DFT results

compound	system	theory	remark	d_min(N_ads-Hf_surf) [Å]	d_min(Zr_ads-O_surf) [Å]	largest adsorption-induced change in Zr-N bond length [Å]	largest adsorption-induced change in C-N bond length [Å]
Zr(NMe2)4 adsorbed on bare monoclinic HfO2(001)	coverage 0.95 per nm², intact	r2SCAN+rVV10	partly dissociated, with a bond stretched by over 18%; the clean slab may have lower forms	2.14	2.19	0.398	0.042